Crystal; Space group; Case; Functional; Result
Hf2TaS4Se2; P-3m1; antimony-for-sulfur substitution (Sb_{S}) (site 2 of 2), 1 in every 16 substituted; r2SCAN+D3(BJ); "unit-cell parameter a 3.583 Å; c lattice constant 18.16 Å; avg. dopant–NN distance (3 neighbors) 2.889 Å; relative change in volume per atom 0.902 %"
CaLa2Zn3; P4/mmm; silver-for-zinc substitution (Ag_{Zn}) (next to 4 Ca and 4 La), 1 in every 12 substituted; PBEsol; substitution energy E_sub -0.08 eV
Ti2TaMo6; C2/m; -; PET-MAD-S 1.6 (machine-learned potential); "Hill shear modulus 78.06 GPa; VRH Young's modulus 203.0 GPa; Hill-averaged Poisson ratio 0.300; longitudinal acoustic velocity (polycrystalline average) 5.281 km s⁻¹; polycrystalline transverse sound velocity 2.822 km s⁻¹; θD^el 372.1 K"
ordered Hf0.25Zr0.75Se2; R-3m; 2D form, 1 monolayer; HISS+SOC; electron effective mass 0.35 mₑ